- pristine TiN(100), reaction [C4H9S]* + NiCp2 → C5H5* + [C4H9S]Ni(C5H5) (NiCp2 = bis(cyclopentadienyl)nickel) at a full inhibitor layer of butanethiol (bound by BuSH → C4H9S* + ½ H2; 5.6 per nm²), less one molecule per cell,, cell footprint 1.78 nm²: optB88-vdW//r2SCAN+rVV10 (remark: not checked against measurements; from a constrained structure, not a true saddle; the reference layer relaxed to a lower form) transition-state energy (relative to the separated reactants) 3.55 eV, activation barrier (from the adsorbed state) 4.21 eV
- OH-terminated amorphous HfO2 (6.7 OH nm⁻²), reaction [C8H17S]* + Hf(NMe2)4 → NMe2* + [C8H17S]Hf(NMe2)3 (Hf(NMe2)4 = tetrakis(dimethylamido)hafnium) at a full inhibitor layer of 1-octanethiol (bound by OctSH + OH* → C8H17S* + H2O; 4.2 per nm²), less one molecule per cell,, cell footprint 1.19 nm²: optB88-vdW//r2SCAN+rVV10 (remark: not checked against measurements; from a constrained structure, not a true saddle; one patch of a glass that a learned potential made; the products lie above the transition state) transition-state energy (relative to the separated reactants) -0.41 eV
- clean W(110) surface, reaction [C2H5O]* + MoO2Cl2 → Cl* + [C2H5O]MoO2Cl* at a full inhibitor layer of ethanol (bound by EtOH → C2H5O* + ½ H2; 6.7 per nm²), less one molecule per cell,, cell footprint 1.48 nm²: rev-vdW-DF2//r2SCAN+rVV10 (remark: not checked against measurements; the reference layer relaxed to a lower form; the top may be a constrained point on the way into the layer) transition-state energy (relative to the separated reactants) -0.17 eV
- clean Cu(111) surface, reaction C2F3O2* + H2O → CF3COOH + OH* at a full inhibitor layer of CF3COOH (bound by CF3COOH → C2O2F3* + ½ H2; 6.1 per nm²), cell footprint 1.48 nm²: RPBE//r2SCAN+rVV10 (remark: r2SCAN+rVV10 missed its lab check on layers' densities and losses) transition-state energy (relative to the separated reactants) 0.83 eV, reaction energy (from the separated reactants to the adsorbed products) 0.63 eV, reaction energy (from the separated reactants to the separated products) -0.53 eV, desorption energy of the gaseous product -1.15 eV
- bare Ru(0001), reaction [C12H28NSi]* + Ru(EtCp)2 → EtCp* + [C12H28NSi]Ru(EtCp)* (Ru(EtCp)2 = bis(ethylcyclopentadienyl)ruthenium) at a full inhibitor layer of (dimethylamino)dimethyl(octyl)silane (bound by SiMe2(nOct)(NMe2) → SiC12H28N* + ½ H2; 1.9 per nm²), less one molecule per cell,, 1.57 nm² cell: optB88-vdW//r2SCAN+rVV10 (remark: not checked against measurements; a structure isn't fully relaxed; from a constrained structure, not a true saddle; the reference layer relaxed to a lower form) transition-state energy (relative to the separated reactants) 3.15 eV, activation barrier (from the adsorbed state) 4.43 eV
- amorphous SiO2 with 4.1 OH per nm², reaction Mo(MeCp)(CO)2(NO) → Mo(MeCp)(CO)(NO)* + CO (Mo(MeCp)(CO)2(NO) = dicarbonyl(methylcyclopentadienyl)(nitrosyl)molybdenum) at a full inhibitor layer of acetic acid (bound by AcOH + OH* → C2H3O2* + H2O; 3.4 per nm²), 1.45 nm² cell: r2SCAN+rVV10 (remark: not checked against measurements; an unconfirmed saddle; one patch of a glass that a learned potential made; the slab has a lower form) transition-state energy (relative to the separated reactants) 1.30 eV, activation barrier (from the adsorbed state) 2.04 eV, shift of the transition-state energy by the inhibitor (inhibited less uninhibited surface, each at its best site) 0.50 eV
- amorphous MoO3 with 4.1 OH per nm² (a model of molybdenum's native oxide), reaction O-[C4H12NSi]* + Ru(EtCp)2 → O-Ru(EtCp)* + [C4H12NSi]EtCp (Ru(EtCp)2 = bis(ethylcyclopentadienyl)ruthenium) at a full inhibitor layer of bis(dimethylamino)dimethylsilane (bound by SiMe2(NMe2)2 + H* → SiC4H12N* + C2H7N; 2.0 per nm²), 1.46 nm² cell: r2SCAN+rVV10 (remark: not checked against measurements; a structure isn't fully relaxed; from a constrained structure, not a true saddle; one patch of a glass that a learned potential made) transition-state energy (relative to the separated reactants) 2.18 eV, activation barrier (from the adsorbed state) 2.94 eV
- a-Si3N4 with 4.3 NH2/nm² and 4.3 NH/nm², reaction N-H* + Ni(dmap)2 → N-Ni(dmap)* + Hdmap (Ni(dmap)2 = bis(1-dimethylamino-2-propoxo)nickel), cell footprint 2.33 nm²: rev-vdW-DF2//r2SCAN+rVV10 (remark: r2SCAN+rVV10 missed its lab check on barriers; a structure isn't fully relaxed; its edge-sharing tetrahedra may be unusually reactive; its electronic state is in doubt; one patch of a glass that a learned potential made; the slab has a lower form) transition-state energy (relative to the separated reactants) 0.14 eV